Computed values

crystal & case & theory & remark & Fermi-level-independent charge state in the band gap of amorphous In3GaZn2O8 [e] \\
\hline
interstitial Ga near the interface of amorphous HfO2 on amorphous In3GaZn2O8 & 2.6 Å into the amorphous In3GaZn2O8 from interface 2, bonded to 4 O at charge +3 & HSE06 & one site in one model; shallow levels aren't counted; includes a wider rearrangement of the stack & 3 \\